Calculated properties

HSE06 + transition-state theory with r²SCAN prefactors gives one Cl atom replacing one O atom in amorphous In-Zn oxide (In:Zn atomic ratio 1:5) (mean over sites) (remark: a learned potential made the glass; not checked against measurements; a lower hop is often missed; one hop doesn't show how mobile it is) a log10 of the lowest-barrier Cl jump rate, s⁻¹, charge state +1, T = 100 °C of -3.8, a log10 of the lowest-barrier Cl jump rate, s⁻¹, charge state +1, T = 250 °C of 0.9 and a log10 of the lowest-barrier Cl jump rate, s⁻¹, charge state +1, T = 400 °C of 3.5.
HSE06 + transition-state theory with r²SCAN prefactors predicts that H at an interstitial site in amorphous In-Zn oxide (In:Zn = 1:1 at. ratio) (mean over sites) (remark: a learned potential made the glass; not checked against measurements; leaves out hops that are too fast for the theory, which lowers the mean) has a log10 k$_{hop}$(400 °C) in s⁻¹, minimum-E$_{a}$ H⁺ transfer to a neighbouring O, defect charge +1 of 8.1.
r²SCAN + transition-state theory predicts that interstitial F in a-InGaZnO$_{4}$ cooled at a rate of 270 K ps⁻¹ (mean over sites) (remark: a learned potential made the glass; not checked against measurements; a lower hop is often missed; one hop doesn't show how mobile it is) has a log10 of the lowest-barrier F jump rate, s⁻¹, charge state -1, T = 100 °C of 0.1, a log10 of the lowest-barrier F jump rate, s⁻¹, charge state -1, T = 250 °C of 3.8 and a log10 of the lowest-barrier F jump rate, s⁻¹, charge state -1, T = 400 °C of 5.8.
HISS + transition-state theory with r²SCAN prefactors predicts that H at an interstitial site in amorphous In-Ti oxide (In:Ti = 5:1 at. ratio) (mean over sites) (remark: a learned potential made the glass; not checked against measurements; in r2SCAN it would probably ionise first at some sites) has a lg(k/s⁻¹) for the lowest-barrier H jump from metal to metal at 100 °C in charge state -1 of 3.0, a lg(k/s⁻¹) for the lowest-barrier H jump from metal to metal at 250 °C in charge state -1 of 5.9 and a lg(k/s⁻¹) for the lowest-barrier H jump from metal to metal at 400 °C in charge state -1 of 7.5.
DD-PBE0 + transition-state theory with r²SCAN prefactors gives vacant O site in amorphous In–Ga–Zn oxide (In:Ga:Zn = 2:1:1) (mean over sites) (remark: a learned potential made the glass; not checked against measurements; leaves out hops that are too fast for the theory, which lowers the mean) a log10 of the vacancy hop rate (s⁻¹), lowest-barrier hop, charge state +2, 250 °C of 6.7 and a log10 of the vacancy hop rate (s⁻¹), lowest-barrier hop, charge state +2, 400 °C of 8.1.
DD-PBE0 + transition-state theory with r²SCAN prefactors gives one F atom replacing one O atom in amorphous In-Ga oxide (In:Ga atomic ratio 1:2) (mean over sites) (remark: a learned potential made the glass; not checked against measurements; a lower hop is often missed; one hop doesn't show how mobile it is) a log10 of the lowest-barrier F jump rate, s⁻¹, charge state +1, T = 100 °C of -10.4, a log10 of the lowest-barrier F jump rate, s⁻¹, charge state +1, T = 250 °C of -3.6 and a log10 of the lowest-barrier F jump rate, s⁻¹, charge state +1, T = 400 °C of 0.1.
HSE06 + transition-state theory with r²SCAN prefactors predicts that one Cl atom replacing one O atom in amorphous Ga-Zn oxide (Ga:Zn atomic ratio 1:1) (mean over sites) (remark: a learned potential made the glass; not checked against measurements; a lower hop is often missed; one hop doesn't show how mobile it is) has a log10 of the lowest-barrier Cl jump rate, s⁻¹, charge state +1, T = 100 °C of -7.4, a log10 of the lowest-barrier Cl jump rate, s⁻¹, charge state +1, T = 250 °C of -1.5 and a log10 of the lowest-barrier Cl jump rate, s⁻¹, charge state +1, T = 400 °C of 1.8.
HSE06 + transition-state theory with r²SCAN prefactors predicts that O interstitial in amorphous Ga$_{2}$O$_{3}$ (mean over sites) (remark: a learned potential made the glass; not checked against measurements; it may sooner change its charge at most sites; a lower hop is often missed) has a log10(rate/s⁻¹) of O-O bond migration to a new O pair, lowest barrier, q = 0, T = 100 °C of -6.6, a log10(rate/s⁻¹) of O-O bond migration to a new O pair, lowest barrier, q = 0, T = 250 °C of -0.9 and a log10(rate/s⁻¹) of O-O bond migration to a new O pair, lowest barrier, q = 0, T = 400 °C of 2.2.
HSE06 (relaxed in HSE06) + transition-state theory with r²SCAN prefactors predicts that an O vacancy with one H inside, in amorphous InGaSnZnO of composition In:Ga:Sn:Zn = 2:1:1:2 (mean over sites) (remark: a learned potential made the glass; not checked against measurements) has a lg(k/s⁻¹) for the lowest-barrier H jump from metal to metal at 100 °C in charge state +1 of -6.4, a lg(k/s⁻¹) for the lowest-barrier H jump from metal to metal at 250 °C in charge state +1 of -0.6 and a lg(k/s⁻¹) for the lowest-barrier H jump from metal to metal at 400 °C in charge state +1 of 2.6.
HISS + transition-state theory with r²SCAN prefactors gives H_i defect in amorphous In-Ga-Zn oxide, cation ratio In:Ga:Zn = 2:1:2 (mean over sites) (remark: a learned potential made the glass; not checked against measurements) a log10 k$_{hop}$(100 °C) in s⁻¹, minimum-E$_{a}$ H⁺ transfer to a neighbouring O, defect charge +1 of 2.1.
DD-PBE0 + transition-state theory with r²SCAN prefactors predicts that H at an interstitial site in amorphous In-W oxide (In:W = 5:1 at. ratio) (mean over sites) (remark: a learned potential made the glass; not checked against measurements) has a log10 k$_{hop}$(100 °C) in s⁻¹, minimum-E$_{a}$ H⁺ transfer to a neighbouring O, defect charge +1 of 3.1.
HSE06 + transition-state theory with r²SCAN prefactors gives fluorine incorporated in place of oxygen in an amorphous oxide of In, Ga and Zn in the atomic ratio 5:1:3 (mean over sites) (remark: a learned potential made the glass; not checked against measurements; a lower hop is often missed; one hop doesn't show how mobile it is) a log10 of the lowest-barrier F jump rate, s⁻¹, charge state +1, T = 100 °C of -6.5, a log10 of the lowest-barrier F jump rate, s⁻¹, charge state +1, T = 250 °C of -0.9 and a log10 of the lowest-barrier F jump rate, s⁻¹, charge state +1, T = 400 °C of 2.2.
HSE06 (relaxed in HSE06) + transition-state theory with r²SCAN prefactors gives an O vacancy with one H inside, in amorphous InSnO (cation ratio In:Sn = 9:1) (mean over sites) (remark: a learned potential made the glass; not checked against measurements; in r2SCAN it would probably ionise first at most sites) a lg(k/s⁻¹) for the lowest-barrier H jump from metal to metal at 100 °C in charge state +1 of -5.9, a lg(k/s⁻¹) for the lowest-barrier H jump from metal to metal at 250 °C in charge state +1 of -0.5 and a lg(k/s⁻¹) for the lowest-barrier H jump from metal to metal at 400 °C in charge state +1 of 2.5.
HISS + transition-state theory with r²SCAN prefactors predicts that H_i defect in amorphous Al-Sn-Zn oxide, cation ratio Al:Sn:Zn = 1:2:4 (mean over sites) (remark: a learned potential made the glass; not checked against measurements; in r2SCAN it would probably ionise first at some sites; leaves out hops that are too fast for the theory, which lowers the mean) has a lg(k/s⁻¹) for the lowest-barrier H jump from metal to metal at 100 °C in charge state -1 of 1.4, a lg(k/s⁻¹) for the lowest-barrier H jump from metal to metal at 250 °C in charge state -1 of 4.8 and a lg(k/s⁻¹) for the lowest-barrier H jump from metal to metal at 400 °C in charge state -1 of 6.6.
r²SCAN + transition-state theory gives O interstitial in amorphous In$_{2}$O$_{3}$ (mean over sites) (remark: a learned potential made the glass; not checked against measurements; it may sooner change its charge at most sites; a lower hop is often missed; leaves out hops that are too fast for the theory, which lowers the mean) a log10 of the excess O²⁻ hopping rate in s⁻¹ over the lowest barrier, charge state -2, at 100 °C of 1.1, a log10 of the excess O²⁻ hopping rate in s⁻¹ over the lowest barrier, charge state -2, at 250 °C of 4.5 and a log10 of the excess O²⁻ hopping rate in s⁻¹ over the lowest barrier, charge state -2, at 400 °C of 6.4.
HSE06 + transition-state theory with r²SCAN prefactors predicts that O at an interstitial site in amorphous In-Zn oxide (In:Zn = 2:1 at. ratio) (mean over sites) (remark: a learned potential made the glass; not checked against measurements; it may sooner change its charge at most sites; a lower hop is often missed) has a log10(rate/s⁻¹) of O-O bond migration to a new O pair, lowest barrier, q = 0, T = 100 °C of -5.7, a log10(rate/s⁻¹) of O-O bond migration to a new O pair, lowest barrier, q = 0, T = 250 °C of -0.2 and a log10(rate/s⁻¹) of O-O bond migration to a new O pair, lowest barrier, q = 0, T = 400 °C of 2.9.